{"compound": "tungsten aluminum boride MAB phase", "method": "r2SCAN with spin–orbit coupling", "remark": "not checked against measurements", "electron-phonon coupling parameter": 0.251, "transport electron-phonon coupling constant λtr along a": 0.249, "λtr (∥ b)": 0.271, "transport EPC constant λtr (c axis)": 0.247, "logarithmically averaged phonon energy ħω_log [meV]": 24.4}
{"compound": "the reaction CH3CH* → CH3C* + H* on Ni(111)", "method": "harmonic transition-state theory on optB88-vdW//rev-vdW-DF2", "remark": "the same calculation in rev-vdW-DF2 missed its lab check on barriers", "log10 k_fwd (s⁻¹) at 200 °C": 12.0, "log10 k_fwd (s⁻¹) at 300 °C": 12.2, "log10 k_fwd (s⁻¹) at 400 °C": 12.4, "log10 of the backward rate constant in site⁻¹ s⁻¹ at 300 °C and unit coverages": 6.1}
{"compound": "the gas-phase reaction MoCl5 + cyclo[NHSiH2NHSiH2] → Mo(cyclo[NSiH2NHSiH2])Cl4 + HCl", "system": "second reactant: a molecular model of a silazane ring of two Si; surface modeled: silicon nitride", "method": "ωB97M-V//ωB97X-D3(BJ)", "Eckart-barrier tunneling enhancement factor at the highest saddle point at 100 °C": 1, "Eckart-barrier tunneling enhancement factor at the highest saddle point at 200 °C": 1, "Eckart-barrier tunneling enhancement factor at the highest saddle point at 300 °C": 1, "Eckart-barrier tunneling enhancement factor at the highest saddle point at 400 °C": 1}
{"compound": "dissociative attachment process e + CHFI₂ → H + CFI₂⁻ in the gas phase", "method": "PBE0-D3(BJ)//ωB97X-D3(BJ)", "remark": "not checked against measurements", "thermochemical onset at 0 K [eV]": 1.47}
{"compound": "gaseous TaCl5(CO)", "method": "PBE0-D3(BJ)", "dipole moment of the molecule, μ [D]": 1.34, "E_HOMO [eV]": -8.77, "calculated HOMO–LUMO gap [eV]": 5.09, "zero-point energy (ZPE) [kJ/mol]": 37.2, "absolute entropy at 298 K (standard state) [J/(mol K)]": 452, "wavenumber of the strongest IR-active mode in the harmonic approximation [1/cm]": 352}
{"compound": "bare Mo(110)", "system": "C atom (in CO; bonded to O, and to 3 Mo of the surface) of reacted COS (split into CO (on Mo) and S (on Mo)), coverage 0.89 per nm²", "method": "r2SCAN ΔSCF on r2SCAN+rVV10 geometries", "remark": "its lab check passed, but had no case like this; other products may be lower", "C 1s BE (vs. EF, one-point calibration to experiment) [eV]": 284.70}
{"compound": "ZrO₂:In,Nb (3.12 and 3.12 cat%, respectively) in the monoclinic P21/c phase", "system": "stress-free, one quasi-random Zr30InNbO64 cell", "method": "HSE06", "remark": "not checked against measurements", "one third of the trace of the optical dielectric tensor": 4.54}
{"compound": "amorphous In-Ga-Zn oxide (In:Ga:Zn = 3:1:2)", "system": "O atom (neighbours In at 2.06 Å (which has 5 O), In at 2.07 Å (4 O), In at 2.19 Å (6 O); 2.23 Å from the defect) at an O vacancy (charge +1; the missing O was bonded to 2 In and 1 Ga; nearest metals Ga at 1.7 Å, In at 2.1 Å, In at 2.4 Å, Ga at 3.4 Å and Zn at 3.5 Å)", "method": "HSE06 on r2SCAN geometries", "remark": "a learned potential made the glass; this form is never the stable one in HSE06", "s contribution to the local spin moment in the PAW sphere [electrons]": 0.006, "α minus β p-electron population in the atom's PAW sphere [electrons]": 0.053}